Within r²SCAN, an O atom (bonded to 3 In; 3.34 Å from the defect) at an O vacancy holding two H (charge 0; as two H on metals; the missing O was bonded to 2 In and 2 Zn; nearest metals In at 2.1 Å, Zn at 2.2 Å, Zn at 2.4 Å, In at 2.8 Å and Zn at 3.0 Å) in In-Zn-O in the amorphous phase (In:Zn at. ratio 1:2) (remark: not checked against measurements; a learned potential made the glass; includes a lasting rearrangement of the glass; with the core hole its sign may differ) is found to have an O 1s BE shift (initial state only) vs. mean O BE of the defect-free film of -0.39 eV and an initial-state O 1s core-level binding energy shift relative to the same atom in the defect-free structure of 0.11 eV. Within r²SCAN, an O atom (bonded to 2 In and 1 Ga; 2.64 Å from the defect) at interstitial H (charge +1; as a hydroxyl; nearest metals Ga at 2.5 Å, Ga at 2.7 Å, Ga at 2.7 Å, In at 2.7 Å and Ga at 3.3 Å) in In-Ga-O in the amorphous phase (In:Ga at. ratio 1:2) (remark: not checked against measurements; a learned potential made the glass; without the cell's charged background, about 0.2 eV higher per unit of positive charge; with the core hole its sign may differ) is found to have an O 1s BE shift (initial state only) vs. mean O BE of the defect-free film of -0.40 eV and an initial-state O 1s core-level binding energy shift relative to the same atom in the defect-free structure of 0.31 eV. Within r²SCAN, an O atom (of a hydroxyl; neighbours Zn at 1.91 Å (which has 4 O), In at 2.16 Å (5 O), In at 2.17 Å (6 O); H at 1.073 Å; 1.07 Å from the defect) at interstitial H (charge +1; as a hydroxyl; nearest metals Zn at 2.4 Å, Zn at 2.5 Å, In at 2.6 Å, In at 2.7 Å and In at 2.7 Å) in amorphous In-Zn oxide (In:Zn = 1:3) (remark: not checked against measurements; a learned potential made the glass; without the cell's charged background, about 0.2 eV higher per unit of positive charge; with the core hole its sign may differ) is found to have an O 1s BE shift (initial state only) vs. mean O BE of the defect-free film of 0.49 eV and an initial-state O 1s core-level binding energy shift relative to the same atom in the defect-free structure of 0.95 eV. An O atom (bonded to 1 In and 2 Zn; 3.66 Å from the defect) at interstitial H (charge +1; as a hydroxyl; nearest metals Zn at 2.3 Å, Zn at 2.5 Å, Zn at 2.5 Å, Zn at 2.6 Å and Ga at 2.8 Å) in amorphous In-Ga-Zn oxide (In:Ga:Zn = 2:1:3) was studied in r²SCAN (remark: not checked against measurements; a learned potential made the glass; without the cell's charged background, about 0.2 eV higher per unit of positive charge; with the core hole its sign may differ), where its O 1s BE shift (initial state only) vs. mean O BE of the defect-free film equals -0.63 eV and its initial-state O 1s core-level binding energy shift relative to the same atom in the defect-free structure equals 0.04 eV. Within r²SCAN, an O atom (bonded to 3 Ga; 2.07 Å from the defect) at an O vacancy (charge 0; the missing O was bonded to 3 Ga; nearest metals Ga at 1.5 Å, Ga at 1.6 Å, Ga at 2.3 Å, Ga at 3.4 Å and Ga at 3.4 Å) in Ga-Zn-O in the amorphous phase (Ga:Zn at. ratio 5:1) (remark: not checked against measurements; a learned potential made the glass; with the core hole its sign may differ) is found to have an O 1s BE shift (initial state only) vs. mean O BE of the defect-free film of 0.19 eV and an initial-state O 1s core-level binding energy shift relative to the same atom in the defect-free structure of 0.41 eV. An O atom (bonded to 2 In and 1 Ga; to 2 In and 2 Ga without the defect; 2.02 Å from the defect) at an O vacancy (charge 0; the missing O was bonded to 1 In, 1 Ga and 2 Zn; nearest metals Ga at 1.3 Å, Zn at 1.8 Å, Zn at 1.9 Å, In at 2.4 Å and In at 3.3 Å) in amorphous In-Ga-Zn oxide (In:Ga:Zn = 2:3:1) was studied in r²SCAN (remark: not checked against measurements; a learned potential made the glass; with the core hole its sign may differ), where its O 1s BE shift (initial state only) vs. mean O BE of the defect-free film equals 0.00 eV and its initial-state O 1s core-level binding energy shift relative to the same atom in the defect-free structure equals -0.30 eV. Within r²SCAN, an O atom (neighbours Zn at 1.92 Å (which has 4 O), In at 2.05 Å (5 O), In at 2.12 Å (5 O); 2.5 Å from the defect) at an O vacancy (charge +2; the missing O was bonded to 3 In and 1 Zn; nearest metals In at 2.3 Å, In at 2.5 Å, In at 2.6 Å, In at 2.8 Å and Zn at 2.9 Å) in amorphous In-Zn oxide (In:Zn = 2:1) (remark: not checked against measurements; a learned potential made the glass; includes a lasting rearrangement of the glass; without the cell's charged background, about 0.2 eV higher per unit of positive charge; with the core hole its sign may differ) is found to have an O 1s BE shift (initial state only) vs. mean O BE of the defect-free film of -0.35 eV and an initial-state O 1s core-level binding energy shift relative to the same atom in the defect-free structure of -0.54 eV. An O atom (bonded to 4 Zn; 3.38 Å from the defect) at an O vacancy holding one H (charge -1; as H on metal; the missing O was bonded to 4 Zn; nearest metals Zn at 1.6 Å, Zn at 1.8 Å, Zn at 1.8 Å, Zn at 2.5 Å and Zn at 3.4 Å) in Ga-Zn-O in the amorphous phase (Ga:Zn at. ratio 1:5) was studied in r²SCAN (remark: not checked against measurements; a learned potential made the glass; metals trap two of the electrons, and in HSE06 such forms are almost never as stable as charge +1; without the cell's charged background, about 0.2 eV higher per unit of positive charge; with the core hole its sign may differ), where its O 1s BE shift (initial state only) vs. mean O BE of the defect-free film equals -0.03 eV and its initial-state O 1s core-level binding energy shift relative to the same atom in the defect-free structure equals -0.17 eV. Within r²SCAN, an O atom (bonded to 4 Zn; 3.67 Å from the defect) at interstitial H (charge -1; as a hydroxyl; nearest metals Zn at 2.4 Å, Zn at 2.6 Å, Zn at 2.7 Å, Zn at 2.9 Å and Zn at 3.0 Å) in amorphous In-Zn oxide (In:Zn = 1:5) (remark: not checked against measurements; a learned potential made the glass; it may ionize in a larger cell; metals trap two of the electrons, and in HSE06 such forms are almost never as stable as charge +1; without the cell's charged background, about 0.2 eV higher per unit of positive charge; with the core hole its sign may differ) is found to have an O 1s BE shift (initial state only) vs. mean O BE of the defect-free film of 0.00 eV and an initial-state O 1s core-level binding energy shift relative to the same atom in the defect-free structure of 0.04 eV. Within r²SCAN, an O atom (bonded to 2 Ga and 1 Zn; 2.89 Å from the defect) at an O vacancy with one H 3.8 Å away (charge -1; as H on metal; the missing O was bonded to 3 Ga; the metals nearest to the vacant site are Ga at 1.4 Å, In at 2.1 Å, Zn at 2.4 Å, Ga at 3.3 Å and Ga at 3.4 Å) in In-Ga-Zn oxide (amorphous, 1:3:2 metal atomic ratio) (remark: not checked against measurements; a learned potential made the glass; metals trap two of the electrons, and in HSE06 such forms are almost never as stable as charge +1; without the cell's charged background, about 0.2 eV higher per unit of positive charge; with the core hole its sign may differ) is found to have an O 1s BE shift (initial state only) vs. mean O BE of the defect-free film of -0.07 eV and an initial-state O 1s core-level binding energy shift relative to the same atom in the defect-free structure of -0.27 eV. Within r²SCAN, an O atom (bonded to 3 Ga; 3.42 Å from the defect) at an O vacancy with one H 2.3 Å away (charge -1; as H on metal; the missing O was bonded to 3 Ga; the metals nearest to the vacant site are Ga at 1.0 Å, Ga at 1.7 Å, Ga at 3.0 Å, Ga at 3.5 Å and Ga at 3.6 Å) in am-Ga2O3 (remark: not checked against measurements; a learned potential made the glass; metals trap two of the electrons; includes a lasting rearrangement of the glass; without the cell's charged background, about 0.2 eV higher per unit of positive charge; with the core hole its sign may differ) is found to have an O 1s BE shift (initial state only) vs. mean O BE of the defect-free film of 0.42 eV and an initial-state O 1s core-level binding energy shift relative to the same atom in the defect-free structure of -0.10 eV. Within r²SCAN, an O atom (bonded to 1 In and 2 Zn; 3.09 Å from the defect) at interstitial H (charge -1; as a hydroxyl; nearest metals Zn at 2.5 Å, In at 2.7 Å, In at 2.8 Å, In at 3.0 Å and Zn at 3.1 Å) in In-Ga-Zn oxide (amorphous, 2:1:2 metal atomic ratio) (remark: not checked against measurements; a learned potential made the glass; metals trap two of the electrons, and in HSE06 such forms are almost never as stable as charge +1; includes a lasting rearrangement of the glass; without the cell's charged background, about 0.2 eV higher per unit of positive charge; with the core hole its sign may differ) is found to have an O 1s BE shift (initial state only) vs. mean O BE of the defect-free film of -0.40 eV and an initial-state O 1s core-level binding energy shift relative to the same atom in the defect-free structure of -0.24 eV. Within r²SCAN, an O atom (bonded to 2 Ga and 1 Zn; 3.27 Å from the defect) at an O vacancy (charge 0; the missing O was bonded to 1 Ga and 2 Zn; nearest metals Ga at 1.4 Å, Zn at 1.5 Å, Zn at 1.8 Å, Ga at 3.3 Å and Ga at 3.4 Å) in Ga-Zn-O in the amorphous phase (Ga:Zn at. ratio 1:1) (remark: not checked against measurements; a learned potential made the glass; with the core hole its sign may differ) is found to have an O 1s BE shift (initial state only) vs. mean O BE of the defect-free film of 0.13 eV and an initial-state O 1s core-level binding energy shift relative to the same atom in the defect-free structure of 0.00 eV. An O atom (bonded to 4 Zn; 3.76 Å from the defect) at an O vacancy holding one H (charge +1; as H on metal; the missing O was bonded to 1 Ga and 2 Zn; nearest metals Ga at 1.8 Å, Zn at 1.9 Å, Zn at 2.4 Å, Zn at 3.3 Å and Zn at 3.4 Å) in amorphous Ga-Zn oxide (Ga:Zn = 1:2) was studied in r²SCAN (remark: not checked against measurements; a learned potential made the glass; without the cell's charged background, about 0.2 eV higher per unit of positive charge; with the core hole its sign may differ), where its O 1s BE shift (initial state only) vs. mean O BE of the defect-free film equals -0.35 eV and its initial-state O 1s core-level binding energy shift relative to the same atom in the defect-free structure equals 0.07 eV. Within r²SCAN, an O atom (neighbours In at 2.00 Å (which has 5 O), In at 2.08 Å (6 O), In at 2.11 Å (5 O)) in am-In2O3 (quenched sample no. 7, free of defects) (remark: not checked against measurements; a learned potential made the glass) is found to have an O 1s BE shift (initial state only) vs. mean O BE of the defect-free film of -0.72 eV. Within r²SCAN, an O atom (bonded to 3 Ga; 1.93 Å from the defect) at an O vacancy (charge +2; the missing O was bonded to 3 Ga; nearest metals Ga at 2.2 Å, Ga at 2.6 Å, Ga at 2.9 Å, Ga at 3.1 Å and Ga at 3.1 Å) in In-Ga-O in the amorphous phase (In:Ga at. ratio 1:5) (remark: not checked against measurements; a learned potential made the glass; without the cell's charged background, about 0.2 eV higher per unit of positive charge; with the core hole its sign may differ) is found to have an O 1s BE shift (initial state only) vs. mean O BE of the defect-free film of 1.05 eV and an initial-state O 1s core-level binding energy shift relative to the same atom in the defect-free structure of 0.69 eV. Within r²SCAN, an O atom (bonded to 1 In and 2 Ga; 3.92 Å from the defect) at an O vacancy holding one H (charge +1; as H on metal; the missing O was bonded to 1 In and 3 Ga; nearest metals Ga at 1.9 Å, Ga at 2.1 Å, Ga at 2.5 Å, In at 2.5 Å and Ga at 3.2 Å) in In-Ga-Zn oxide (amorphous, 1:4:1 metal atomic ratio) (remark: not checked against measurements; a learned potential made the glass; without the cell's charged background, about 0.2 eV higher per unit of positive charge; with the core hole its sign may differ) is found to have an O 1s BE shift (initial state only) vs. mean O BE of the defect-free film of -0.33 eV and an initial-state O 1s core-level binding energy shift relative to the same atom in the defect-free structure of 0.29 eV. An O atom (bonded to 2 In and 2 Zn; 3.55 Å from the defect) at an O vacancy holding two H (charge 0; as two H on metals; the missing O was bonded to 2 In and 2 Zn; nearest metals In at 2.0 Å, Zn at 2.0 Å, Zn at 2.2 Å, In at 2.7 Å and Ga at 3.3 Å) in melt-quenched amorphous InGaZnO4 (quench rate 3 K/ps) was studied in r²SCAN (remark: not checked against measurements; a learned potential made the glass; with the core hole its sign may differ), where its O 1s BE shift (initial state only) vs. mean O BE of the defect-free film equals -0.15 eV and its initial-state O 1s core-level binding energy shift relative to the same atom in the defect-free structure equals 0.31 eV. Within r²SCAN, an O atom (bonded to 1 In and 3 Zn; 2.86 Å from the defect) at interstitial H (charge -1; as a hydroxyl; nearest metals Zn at 2.3 Å, Zn at 2.4 Å, Zn at 2.5 Å, In at 2.5 Å and Zn at 2.8 Å) in In-Ga-Zn oxide (amorphous, 5:1:6 metal atomic ratio) (remark: not checked against measurements; a learned potential made the glass; it may ionize in a larger cell; metals trap two of the electrons, and in HSE06 such forms are almost never as stable as charge +1; without the cell's charged background, about 0.2 eV higher per unit of positive charge; with the core hole its sign may differ) is found to have an O 1s BE shift (initial state only) vs. mean O BE of the defect-free film of -0.17 eV and an initial-state O 1s core-level binding energy shift relative to the same atom in the defect-free structure of -0.29 eV. Within r²SCAN, an O atom (bonded to 1 In, 2 Ga and 1 Zn; 2.85 Å from the defect) at an O vacancy holding two H (charge +2; as one H on metal and a hydroxyl; the missing O was bonded to 2 Ga and 1 Zn; nearest metals Ga at 1.8 Å, Ga at 1.9 Å, Zn at 2.6 Å, Zn at 3.2 Å and Ga at 3.4 Å) in In-Ga-Zn oxide (amorphous, 1:3:6 metal atomic ratio) (remark: not checked against measurements; a learned potential made the glass; without the cell's charged background, about 0.2 eV higher per unit of positive charge; with the core hole its sign may differ) is found to have an O 1s BE shift (initial state only) vs. mean O BE of the defect-free film of -0.11 eV and an initial-state O 1s core-level binding energy shift relative to the same atom in the defect-free structure of 0.08 eV. An O atom (bonded to 2 In and 2 Ga; 3.93 Å from the defect) at interstitial H (charge -1; as a hydroxyl; nearest metals Zn at 2.3 Å, Ga at 2.6 Å, In at 2.7 Å, In at 2.7 Å and In at 2.8 Å) in In-Ga-Zn oxide (amorphous, 1:2:1 metal atomic ratio) was studied in r²SCAN (remark: not checked against measurements; a learned potential made the glass; metals trap two of the electrons, and in HSE06 such forms are almost never as stable as charge +1; includes a lasting rearrangement of the glass; without the cell's charged background, about 0.2 eV higher per unit of positive charge; with the core hole its sign may differ), where its O 1s BE shift (initial state only) vs. mean O BE of the defect-free film equals 0.80 eV and its initial-state O 1s core-level binding energy shift relative to the same atom in the defect-free structure equals 0.00 eV. Within r²SCAN, an O atom (bonded to 3 Ga; 3.37 Å from the defect) at interstitial H (charge -1; as a hydroxyl; nearest metals Ga at 2.4 Å, Zn at 2.7 Å, Ga at 2.7 Å, Ga at 3.0 Å and Zn at 3.1 Å) in Ga-Zn-O in the amorphous phase (Ga:Zn at. ratio 2:1) (remark: not checked against measurements; a learned potential made the glass; metals trap two of the electrons; without the cell's charged background, about 0.2 eV higher per unit of positive charge; with the core hole its sign may differ) is found to have an O 1s BE shift (initial state only) vs. mean O BE of the defect-free film of 0.59 eV and an initial-state O 1s core-level binding energy shift relative to the same atom in the defect-free structure of -0.03 eV. An O atom (bonded to 1 In and 2 Ga; 3.90 Å from the defect) at interstitial H (charge -1; as H on metal; nearest metals In at 1.8 Å, In at 1.9 Å, Ga at 2.9 Å, Ga at 3.0 Å and Ga at 3.1 Å) in In-Ga-Zn oxide (amorphous, 3:2:1 metal atomic ratio) was studied in r²SCAN (remark: not checked against measurements; a learned potential made the glass; usually not the lowest form at this charge; includes a lasting rearrangement of the glass; without the cell's charged background, about 0.2 eV higher per unit of positive charge; with the core hole its sign may differ), where its O 1s BE shift (initial state only) vs. mean O BE of the defect-free film equals -0.37 eV and its initial-state O 1s core-level binding energy shift relative to the same atom in the defect-free structure equals -0.35 eV. An O atom (bonded to 3 In and 1 Zn; 3.79 Å from the defect) at interstitial H (charge +1; as a hydroxyl; nearest metals Zn at 2.4 Å, Zn at 2.5 Å, In at 2.6 Å, Ga at 2.6 Å and Ga at 2.8 Å) in In-Ga-Zn oxide (amorphous, 4:1:1 metal atomic ratio) was studied in r²SCAN (remark: not checked against measurements; a learned potential made the glass; without the cell's charged background, about 0.2 eV higher per unit of positive charge; with the core hole its sign may differ), where its O 1s BE shift (initial state only) vs. mean O BE of the defect-free film equals 0.43 eV and its initial-state O 1s core-level binding energy shift relative to the same atom in the defect-free structure equals 0.09 eV. Within r²SCAN, an O atom (bonded to 3 In; 3.28 Å from the defect) at an O vacancy holding one H (charge +1; as H on metal; the missing O was bonded to 1 In and 2 Ga; nearest metals Ga at 1.9 Å, In at 2.3 Å, Ga at 2.8 Å, In at 3.5 Å and In at 3.6 Å) in In-Ga-O in the amorphous phase (In:Ga at. ratio 1:1) (remark: not checked against measurements; a learned potential made the glass; without the cell's charged background, about 0.2 eV higher per unit of positive charge; with the core hole its sign may differ) is found to have an O 1s BE shift (initial state only) vs. mean O BE of the defect-free film of -0.27 eV and an initial-state O 1s core-level binding energy shift relative to the same atom in the defect-free structure of 0.15 eV. Within r²SCAN, an O atom (bonded to 3 In and 1 Zn; 3.07 Å from the defect) at interstitial H (charge -1; as H on metal; nearest metals In at 1.9 Å, In at 2.0 Å, In at 2.8 Å, Zn at 3.0 Å and In at 3.2 Å) in In-Zn-O in the amorphous phase (In:Zn at. ratio 5:1) (remark: not checked against measurements; a learned potential made the glass; usually not the lowest form at this charge; includes a lasting rearrangement of the glass; without the cell's charged background, about 0.2 eV higher per unit of positive charge; with the core hole its sign may differ) is found to have an O 1s BE shift (initial state only) vs. mean O BE of the defect-free film of -0.72 eV and an initial-state O 1s core-level binding energy shift relative to the same atom in the defect-free structure of -0.03 eV. Within r²SCAN, an O atom (bonded to 2 In and 1 Ga; 3.40 Å from the defect) at an O vacancy holding two H (charge 0; as two H on metals; the missing O was bonded to 1 Ga and 2 Zn; nearest metals Ga at 1.9 Å, Zn at 1.9 Å, Zn at 2.1 Å, Zn at 3.1 Å and Ga at 3.3 Å) in In-Ga-Zn oxide (amorphous, 1:1:2 metal atomic ratio) (remark: not checked against measurements; a learned potential made the glass; with the core hole its sign may differ) is found to have an O 1s BE shift (initial state only) vs. mean O BE of the defect-free film of -0.09 eV and an initial-state O 1s core-level binding energy shift relative to the same atom in the defect-free structure of 0.02 eV. An O atom (neighbours Ga at 1.92 Å (which has 5 O), Zn at 2.07 Å (4 O), In at 2.12 Å (4 O), Zn at 2.25 Å (5 O); 3.31 Å from the defect) at an O vacancy (charge 0; the missing O was bonded to 3 In; nearest metals In at 1.9 Å, In at 1.9 Å, In at 2.3 Å, Zn at 3.5 Å and Zn at 3.5 Å) in In-Ga-Zn oxide (amorphous, 3:1:2 metal atomic ratio) was studied in r²SCAN (remark: not checked against measurements; a learned potential made the glass; with the core hole its sign may differ), where its O 1s BE shift (initial state only) vs. mean O BE of the defect-free film equals 0.54 eV and its initial-state O 1s core-level binding energy shift relative to the same atom in the defect-free structure equals 0.14 eV. Within r²SCAN, an O atom (bonded to 4 Zn; 3.33 Å from the defect) at an O vacancy (charge 0; the missing O was bonded to 4 Zn; nearest metals Zn at 1.6 Å, Zn at 1.7 Å, Zn at 1.8 Å, Zn at 1.8 Å and Ga at 3.5 Å) in In-Ga-Zn oxide (amorphous, 1:1:4 metal atomic ratio) (remark: not checked against measurements; a learned potential made the glass; with the core hole its sign may differ) is found to have an O 1s BE shift (initial state only) vs. mean O BE of the defect-free film of 0.01 eV and an initial-state O 1s core-level binding energy shift relative to the same atom in the defect-free structure of -0.05 eV. Within r²SCAN, an O atom (bonded to 4 In; 3.89 Å from the defect) at interstitial H (charge -1; as a hydroxyl; nearest metals Ga at 2.3 Å, In at 2.7 Å, In at 2.8 Å, In at 2.9 Å and In at 3.1 Å) in In-Ga-O in the amorphous phase (In:Ga at. ratio 3:1) (remark: not checked against measurements; a learned potential made the glass; metals trap two of the electrons, and in HSE06 such forms are almost never as stable as charge +1; includes a lasting rearrangement of the glass; without the cell's charged background, about 0.2 eV higher per unit of positive charge; with the core hole its sign may differ) is found to have an O 1s BE shift (initial state only) vs. mean O BE of the defect-free film of 0.44 eV and an initial-state O 1s core-level binding energy shift relative to the same atom in the defect-free structure of -0.03 eV. Within r²SCAN, an O atom (bonded to 4 In; 3.36 Å from the defect) at an O vacancy holding two H (charge +2; as one H on metal and a hydroxyl; the missing O was bonded to 2 Ga and 1 Zn; nearest metals Ga at 1.8 Å, Zn at 1.9 Å, Ga at 2.8 Å, Ga at 3.2 Å and In at 3.5 Å) in In-Ga-Zn oxide (amorphous, 10:1:1 metal atomic ratio) (remark: not checked against measurements; a learned potential made the glass; without the cell's charged background, about 0.2 eV higher per unit of positive charge; with the core hole its sign may differ) is found to have an O 1s BE shift (initial state only) vs. mean O BE of the defect-free film of -0.36 eV and an initial-state O 1s core-level binding energy shift relative to the same atom in the defect-free structure of -0.12 eV. Within r²SCAN, an O atom (bonded to 1 In and 3 Zn; 3.25 Å from the defect) at an O vacancy holding one H (charge +1; as H on metal; the missing O was bonded to 2 In and 2 Zn; nearest metals Zn at 1.9 Å, Zn at 1.9 Å, In at 2.1 Å, In at 2.5 Å and Zn at 3.7 Å) in In-Ga-Zn oxide (amorphous, 3:1:1 metal atomic ratio) (remark: not checked against measurements; a learned potential made the glass; without the cell's charged background, about 0.2 eV higher per unit of positive charge; with the core hole its sign may differ) is found to have an O 1s BE shift (initial state only) vs. mean O BE of the defect-free film of 0.58 eV and an initial-state O 1s core-level binding energy shift relative to the same atom in the defect-free structure of 0.03 eV.